As1 Cu4 Ga1 O8 (I4̄m2) | HSEsol | largest spin moment on one atom: 0.728 μB